[PET-OMAD-S (machine-learned potential)] As₄SiS₈ (F4̄3m), pressurized to 4.5 GPa: V/N = 19.8 A^3/atom
[PBEsol] silver zinc tin sulfide (Fmm2): theoretical bandgap = 0.15 eV
[r2SCAN] W2SO5 (P4mm), +1.2% shear strain between [001] and [110]: strain energy Es = 0.055 meV per atom, τ = 0.098 GPa
[HSE06] Ca₃BeN₂O (P4/mmm): elastic stiffness coefficient c13 = 50.27 GPa, elastic stiffness coefficient c33 = 223.4 GPa, elastic stiffness coefficient c44 = 26.99 GPa, νH = 0.285, longitudinal sound velocity vl (polycrystalline) = 7.538 km s⁻¹, transverse wave speed cT in a polycrystalline solid = 4.136 km s⁻¹
[mBJ] chromium diarsenide (Pnn2), pressurized to 10 GPa: net magnetization = 0.00 μB/atom
[optB88-vdW+U] C₅H₁₂Cl₂N₄OZn (P1̄), pressurized to 3 GPa: electron effective mass m* = 2.58 m₀
[AM05] RuCu₂Al₄ (Cmmm): average DOS within approximately ±0.2 eV of the Fermi level = 0.290 states/eV per atom
[LDA+U] CrPd₂O₆ (C2/m), ferromagnetic order: highest spin moment of any atom = 2.334 Bohr magnetons
[MACE-MPA-0 (machine-learned potential)] BaSrZr2O6 (Pmma), Pmma order with 33% unlike pairs: E_form = -3.38 eV per atom
[SG4] Ag₃AlB₈ (P6/mmm): average DOS within approximately ±0.4 eV of the Fermi level = 0.233 states/eV per atom
[r2SCAN] Ba₂SnSeS₆ (Pmn2₁): mass density = 4.244 g/cc, mean distance to the closest neighbouring atom = 2.534 angstrom, cell parameter a = 6.958 angstrom, lattice constant b = 6.512 angstrom, unit-cell parameter c = 11.48 angstrom, average Se-site bond length (6 nearest neighbors) = 2.594 angstrom
[HISS+SOC] Hf₃GeO₈ (I4̄2m): V/N = 10.7 A^3/atom
[r2SCAN] TiV2Mn (Fm-3m) (remark: doubtful: a missing or small moment may come from starting with too little spin, or none): average DOS within approximately ±0.2 eV of the Fermi level = 1.395 states/eV per atom, ⟨vF⟩ = 3.548 10⁵ m/s, G_VRH = 41.01 GPa, E_Hill = 114.9 GPa, elastic stiffness coefficient c11 = 296.1 GPa, elastic stiffness coefficient c12 = 141.6 GPa
[HSEsol] Hf₆AlGaP (P6̄): V/N = 19.0 A^3/atom
[TASK] Mg2Mn2S3Se (Cm), +3% uniaxial strain along [001], other dimensions held: net magnetization = 0.00 μB/atom
[r2SCAN] MnZn2InN (P4/mmm): V/N = 14.9 A^3/atom